Calculated properties

* InTe in Fm-3m: DFT-r2SCAN reflectance contrast between polarisations at 532 nm 0 points